Computed values

Within DD-RSH-CAM, K_Al in GaAl₇N₈ (Cm, No. 8) (alloy with ordered site occupancy, 2a crystallographic site with 4 adjacent nitrogen atoms, 1.90 Å away on average) (remark: a lower state may be missing; a further charge may be stable) is found to have a lower limit of the stable charge states of -2 e. the aqueous cleavage of the Si-H bond of Si-H at a corner of a ten-atom cage cut from silicon and capped with H, as on a (111) face (a cluster model of silicon) by NH2O⁻ (with 3 extra explicit water molecules and 1 M etchant, via an associative route) was studied in ωB97M-V/SMD//B3LYP-D4 (remark: this method missed its lab check; the change with temperature is unreliable), where its maximum Gibbs energy rise from the reactants or any minimum to a later transition state at 80 °C equals 112.6 kJ mol⁻¹ and its per-bond log10 TST rate (rate in s⁻¹) for 1 M etchant at T = 80 °C equals -3.8.